We ran r2SCAN ΔSCF on r2SCAN+rVV10 geometries on a surface Pt atom (bonded to 9 Pt, and to 2 C of the adsorbate; 0.2 Å above the adsorbate-free surface's top heavy atom; one of 2 alike) beside the adsorbed product of the step RuCp2 → Ru(C5H5)* + C5H5* on bare Pt(111) (coverage 0.94 per nm²) (remark: its lab check passed, but had no case like this; the program warned about the relaxation's electronic state; the product may have lower forms) and found that its Pt 4f7/2 binding energy (referenced to the Fermi level, calibrated to one measured line) is 71.67 eV, its Pt 4f7/2 CLS relative to the substrate component is 0.60 eV, its initial-state contribution to the substrate-referenced platinum 4f7/2 binding-energy shift is 0.28 eV and its ΔBE_final(Pt 4f7/2) vs. substrate peak is 0.32 eV.